Calculated properties

formula & space group & system & expt. & method & remark & result \\
\hline
TmZrNi8As4 & Cmmm & (401) surface & - & learned potential, on a structure that it relaxed and DFT didn't & - & ΔE_N* (MLFF energy and relaxation, not DFT-relaxed) -0.01 eV \\
Y2Ru2O7 & Fd-3m & - & - & HSE06 hybrid DFT & - & calculated band gap 1.58 eV \\
cubic CaIn2O4 & Fd-3m & - & - & r2SCAN meta-GGA & - & E_f -2.25 eV/atom \\
beta-Ta & P42/mnm & (211) surface & Ta (Im-3m): mean surface energy = 2.5 J/m² (solid-vapor, at the melting point) & r2SCAN meta-GGA & - & specific surface energy 2.89 J/m² \\
monoclinic Ag2S4SiZn (010) surface & Pc & - & - & the study of adsorption in HSE06+D4 (starting from r2SCAN's structures) & - & HSE06-D4 E_ad of O 1.71 eV; HSE06-D4 E_ad of S 0.86 eV; E_ads(O) − E_ads(S) (HSE06+D4) 0.852 eV \\
trigonal As2SrZn2 & P-3m1 & - & - & the study of doping limits (r2SCAN, against HSE06's band edges) & - & n-type doping limit below the conduction band minimum 0.01 eV; p-type doping limit relative to the valence band maximum -0.95 eV; lower of the n-type and p-type doping limits -0.95 eV \\
La4Te3S & R-3m & (01-18) surface & - & r2SCAN meta-GGA & on (01−18), next to La & r2SCAN activation energy for NH3 dissociation from the gas phase 0.45 eV \\
tetragonal ordered Ge0.25Si0.75 & P-4m2 & - & - & r2SCAN meta-GGA & - & E_f 0.01 eV/atom \\
triclinic AgIn15S8Se16 & P1 & - & - & HSE06 hybrid DFT & - & calculated band gap 0.66 eV \\
tetragonal ordered Zr0.2Ti0.8Be (201) surface & P4/mmm & - & - & r2SCAN meta-GGA & - & specific surface energy 2.65 J/m² \\
tetragonal Cu2PdTi2 & P4/nmm & - & - & r2SCAN meta-GGA & - & E_f -0.32 eV/atom \\
MnCoP2 & Pmn21 & - & - & r2SCAN meta-GGA & - & magnetization M 0.00 Bohr magnetons per atom \\